Computed values

TASK predicts that ordered PbGe0.25Si1.75 (#156) (at a pressure of 4 GPa) has a theoretical band gap of 0.00 eV.
PBEsol gives Sr2Pt4Si3 (#119) (ε_biax = -1% in the (100) plane) a theoretical band gap of 0.00 eV.
evGW0@r²SCAN gives Ba2ZnO3 (Immm) a theoretical band gap of 2.14 eV.
HSE06 gives In5GaAs2Sb4 (#8) (ε_biax = +1% in the (010) plane) a theoretical band gap of 0.00 eV.
r²SCAN+rVV10 gives Bi2TeO6 (Cmce) a theoretical band gap of 2.00 eV.
r²SCAN+rVV10 predicts that FePt3Ni2 (#2) (C2/m ordering) has a theoretical band gap of 0.00 eV.
HSE12s predicts that Sc4Ta2O11 (#2) has a theoretical band gap of 5.50 eV.
HSE06 predicts that YCO (#12) has a theoretical band gap of 4.32 eV.
evGW@r²SCAN predicts that Si2SO3 (Cc) (P1 order with 54% unlike pairs) has a theoretical band gap of 8.14 eV.
GW (G0W0@HSE06) predicts that Ag2BiSbO4 (C2) (on the lattice of K2BiSbO4) has a theoretical band gap of 2.50 eV.
PBEsol+DMFT predicts that Fe3B2 (#127) (at a pressure of 1.5 GPa) has a theoretical band gap of 0.00 eV.
r2SCAN gives MnIrBi3 (#65) a theoretical band gap of 0.00 eV.